r²SCAN+rVV10 predicts that an unsupported 8-cation-layer (011) slab cleaved from ferroelectric o-HfO$_{2}$ (Pca21) (polar axis c, with 1 H2O taken up on each face per 37 Å² cell) (remark: not checked against measurements) has an interlayer separation Δz between cation planes 1 and 2 (plane 1 at the positive polar surface) of 1.445 Å, an interlayer separation Δz between cation planes 2 and 3 (plane 1 at the positive polar surface) of 1.970 Å, an interlayer separation Δz between cation planes 3 and 4 (plane 1 at the positive polar surface) of 1.720 Å, an interlayer separation Δz between cation planes 4 and 5 (plane 1 at the positive polar surface) of 1.866 Å, an interlayer separation Δz between cation planes 5 and 6 (plane 1 at the positive polar surface) of 1.704 Å and an interlayer separation Δz between cation planes 6 and 7 (plane 1 at the positive polar surface) of 1.902 Å.
r²SCAN+rVV10 gives a free-standing (011) film of 16 cation layers cut from polar orthorhombic (Pca21) ZrO2 (polar axis c, bare, faces named by its polarization as cut) (remark: not checked against measurements; the film left that phase as it relaxed, and what it became depends on the search) an interlayer separation Δz between cation planes 1 and 2 (plane 1 at the positive polar surface) of 1.141 Å, an interlayer separation Δz between cation planes 2 and 3 (plane 1 at the positive polar surface) of 2.489 Å, an interlayer separation Δz between cation planes 3 and 4 (plane 1 at the positive polar surface) of 1.314 Å, an interlayer separation Δz between cation planes 4 and 5 (plane 1 at the positive polar surface) of 2.334 Å, an interlayer separation Δz between cation planes 5 and 6 (plane 1 at the positive polar surface) of 1.388 Å and an interlayer separation Δz between cation planes 6 and 7 (plane 1 at the positive polar surface) of 2.269 Å.